wurtzite AlN with B on 16.7% of the cation sites, with the dopants filling whole columns along c (stress-free, Al40B8N48 cell, single domain) was studied in r2SCAN+rVV10 (remark: not checked against measurements), where its C$_{11}$ equals 443 GPa, its C$_{12}$ equals 152 GPa, its C$_{13}$ equals 122 GPa, its C$_{33}$ equals 388 GPa and its C$_{44}$ equals 139 GPa.
Pbcn-phase HfO$_2$ with In substituting 6.25% of the cations, compensated by O vacancies at 1.56% of O sites (fully relaxed Hf$_{30}$In$_2$O$_{63}$ supercell, one special quasi-random structure) was studied in HSE06 on r2SCAN+rVV10 geometries (remark: not checked against measurements), where its energy relative to the polar orthorhombic Pca2_1 phase equals 10.2 meV per formula unit.
a freestanding (111)-oriented film of R3-phase HfO$_2$ (5 cation layers thick) (indexed on a 5.1 × 5.1 × 5.1 Å cell, at +1.5% biaxial strain, bare, faces named by its polarization as cut) was studied in r2SCAN on r2SCAN+rVV10 geometries (remark: not checked against measurements; the film left that phase as it relaxed, and what it became depends on the search), where its (E$_{slab}$ − N·E$_{bulk}$)/(2A), with E$_{bulk}$ at the same strain as the slab equals 1.004 J m⁻², its total energy referenced to the zero-strain bulk monoclinic phase (space group P21/c) equals 499.3 meV per cation and its vacuum level offset ΔE$_{vac}$ (positive polar face minus negative polar face) equals -2.10 eV.
An O atom (bonded to 2 In and 2 Zn at 1.97 to 2.34 Å) in low-density a-InGaZnO$_4$ model with ρ = 4.75 g·cm⁻³ (defect-free, melt-quenched sample 3) was studied in DFT (r2SCAN) (remark: such values missed their lab check; a learned potential made the glass), where its C_Q(¹⁷O) equals -2.92 MHz and its EFG asymmetry parameter η equals 0.41.
Within RPBE on r2SCAN+rVV10 geometries, a single Co adatom on freestanding graphene with a divacancy passivated by 4 H atoms, one per edge atom (remark: not checked against measurements; a trap on the path costs more to leave; assumes that the spin changes freely) is found to have a ΔE‡ for passage through the sheet, relative to the landing site of 0.56 eV.
Within PBEsol (partly with r2SCAN force constants) + T-matrix and Boltzmann transport, Zn on C's site in 3C-SiC [F-43m] (charge +1, 3 unpaired electrons, no free-carrier scattering, 1e20 defects/cm³) (remark: the same calculation in r2SCAN missed its lab check on dopants that give free carriers; the defect's scattering is probably a little low; leaves out scattering by the defect's spin or reorientation; may not be converged in the phonon mesh; from a small supercell, whose images affect the defect strongly) is found to have a κ$_{lat}$ at 300 K with the defect modeled as a pure force-constant perturbation of 237 W/mK.
An O atom (neighbours Ga at 1.85 Å (which has 4 O), Ga at 1.88 Å (3 O), Zn at 2.01 Å (5 O); 2.78 Å from the defect) at an O vacancy (charge 0; the missing O was bonded to 1 In, 1 Ga and 1 Zn; nearest metals Ga at 1.4 Å, In at 1.8 Å, Zn at 2.5 Å, In at 3.5 Å and In at 3.5 Å) in amorphous In-Ga-Zn oxide (In:Ga:Zn = 1:1:4) was studied in DFT (r2SCAN) (remark: such values missed their lab check; a learned potential made the glass), where its C_Q(¹⁷O) equals -4.41 MHz and its EFG asymmetry parameter η equals 0.74.
Within rev-vdW-DF2//r2SCAN+rVV10, the reaction N-H* + SiH3Cl → N-SiH2Cl* + H2 on non-crystalline Si$_3$N$_4$ with 4.3 surface NH$_2$ and 4.3 surface NH per square nanometer (A = 1.16 nm² per cell) (remark: r2SCAN+rVV10 missed its lab check on barriers; its edge-sharing tetrahedra may be unusually reactive; one patch of a glass that a learned potential made; other bonds change too; the slab has a lower form) is found to have an E$_a$ from the adsorbed state of 1.54 eV and an E$_{TS}$ − E(separated reactants) of 0.74 eV.
The substitutional-interstitial W-N pair (W on the Cu site) in copper [Fm$\bar{3}$m, No. 225] (supercell with 108 lattice sites) was studied in PBEsol on rescaled r2SCAN geometries (remark: not checked against measurements; only an order of magnitude, with no vibrational entropy), where its log₁₀ K$_{pair}$ at 100 °C (dilute-limit equilibrium ratio of pair concentration to the product of isolated-solute concentrations, all per host atom) equals 18.6 and its log₁₀ K$_{pair}$ at 400 °C (dilute-limit equilibrium ratio of pair concentration to the product of isolated-solute concentrations, all per host atom) equals 10.6.
the gas-phase dissociative ionization e⁻ + Si(nPr)F2 → SiF2⁺ + nPr + 2 e⁻ was studied in ωB97M-V//ωB97X-D3(BJ) (remark: not checked against measurements), where its thermodynamic threshold (T = 0 K) equals 12.26 eV.
interstitial H near the SiO$_2$/Si$_{0.75}$Ge$_{0.25}$(001) interface, with the Si$_{0.75}$Ge$_{0.25}$ strained to Si (on the a-SiO$_2$ side, 5.6 Å from interface 1, bonds: 1 O at charge +1, 1 Si at charge -1) was studied in HISS (remark: one site in one model; shallow levels aren't counted; its depth differs with its charge), where its equilibrium trap charge state with the Fermi level at E$_v$ of Si$_{0.75}$Ge$_{0.25}$ equals 1 e and its favored charge state under n-type-limit conditions, E$_F$ = E$_C$ of Si$_{0.75}$Ge$_{0.25}$ equals -1 e.
Within a collision-limit estimate on r2SCAN-D4//PBE0-D3(BJ), the gas-phase reaction AlH2(NH2) → AlH2 + NH2 (remark: not checked against measurements) is found to have a log10 of an upper bound on the high-pressure rate constant in s⁻¹ at 200 °C of -29.8, a log10 of an upper bound on the high-pressure rate constant in s⁻¹ at 300 °C of -21.4 and a log10 of an upper bound on the high-pressure rate constant in s⁻¹ at 400 °C of -15.6.
An F atom (in CHF2; bonded to C; one of 2 alike) of reacted CF2 (turned into CH2F2O (with H2O from the slab, with no bond to the surface)) on amorphous Al2O3 with 7.2 OH per nm² (coverage 0.90 per nm²) was studied in r2SCAN on r2SCAN+rVV10 geometries (remark: one small patch, and a learned potential made the glass; the surface is metastable, as it has a lower form; other products may be lower), where its F Bader charge (ground state) equals -0.67 e, its Bader atomic charge q(F) in the core-hole final state, hole charge counted equals 0.07 e and its Bader electron gain ΔN of the adsorbate in response to core ionization (overestimates the transferred charge) equals 0.18.
Within r2SCAN+rVV10, a surface Si atom (bonded to 3 Co and 3 Si, and to N of the adsorbate; 0.1 Å below the adsorbate-free surface's top heavy atom) beside intact adsorbed N2H4 on CoSi$_2$(111) (bare, Si-Co-Si termination) (surface coverage 0.91 nm⁻²) is found to have a length of the shortest silicon–cobalt bond of 2.27 Å, a Si-Co bond length (max) of 2.28 Å, a minimum Si–Si bond length of 2.55 Å, a maximum Si–Si bond length of 2.57 Å and a Si–N bond length to the adsorbate of 1.93 Å.
the dissociation of adsorbed SiH$_3$CH$_3$ into adsorbed CH$_3$ and SiH$_3$ on the Si-terminated (112) surface of tetragonal WSi$_2$ was studied in harmonic transition-state theory on rev-vdW-DF2 (remark: this method missed its lab check on barriers), where its log10 k$_{fwd}$ (s⁻¹) at 200 °C equals -1.5, its log10 k$_{fwd}$ (s⁻¹) at 300 °C equals 0.7, its log10 k$_{fwd}$ (s⁻¹) at 400 °C equals 2.2, its common logarithm of the rate constant of the back reaction in s⁻¹ per site, at 300 °C and unit coverages equals -9.1 and its log₁₀ of the surface reaction probability per collision from the gas phase at 300 °C equals -11.5.
The reaction O-H* + SiH(NMe2)3 → O-SiH(NMe2)2* + HNMe2 (SiH(NMe2)3 = tris(dimethylamino)silane) on amorphous SiO2 with 4.1 OH per nm² (1.45 nm² cell) was studied in r2SCAN+rVV10 (remark: not checked against measurements; one patch of a glass that a learned potential made; the slab has a lower form), where its reaction energy to the adsorbed products, relative to the separated reactants equals -1.24 eV, its energy of the separated products relative to the separated reactants equals -0.98 eV and its energy required to desorb the gaseous product equals 0.26 eV.